First-principles data

Compound; Space group; Case; Method; Remark; N(E) within ~0.2 eV of E_F [states/eV per atom]
NbRh; No. 10; -; PBEsol; -; 0.994
Mg3La3IrPd2; No. 189; -; r2SCAN; -; 0.648
Mg4Pd2Ag3; No. 164; (10-10) surface plane, t_film = 3.9 Å; HSE06; doubtful; 0.249
Nb2Te3; No. 12; (100) surface plane, t_film = 12.4 Å; LDA; -; 0.498